Formula	System	Functional	Remark	Energy of the pre-reaction complex relative to the gas-phase molecule and the bare glass [eV]
phosphorus-doped oxide (PSG) with 1 P per 8 Si (Si32P4O74 cell)	reaction Si-O + H2S → Si-SH + H-O of one molecule with one Si-O bond, single 1.62 Å bond picked for low TS energy, attacked Si 4-fold coordinated by O, leaving O 2-fold coordinated by Si, bond angle at that O 132°	r²SCAN on r²SCAN+rVV10 geometries	not checked against measurements; the glass is a bond-switching model	0.13
WO3 in the amorphous state	reaction W-O + HF → W-F + H-O of one molecule with one W-O bond, at one 1.71 Å bond picked for a low transition state, with the attacked W bonded to 5 O, and the leaving O to 1 W	PBE0-D3(BJ) on r²SCAN+rVV10 geometries	not checked against measurements; a learned potential made the glass; its cells are open ones, with large voids; the search is unsure in glasses with a metal	-0.31
hydrogenated amorphous carbon (a-C:H) with 36% H (modelled as C96H54)	reaction C=C + HCl → C(Cl)-CH of one molecule with one C=C bond, at one 1.36 Å bond picked as typical, with the attacked C bonded to 3 C, and the double bond's other C to 3 C at angles of 117° and 117° to the bond	r²SCAN+rVV10	not checked against measurements; the glass is a bond-switching model; the molecule is no longer intact at the start	0.88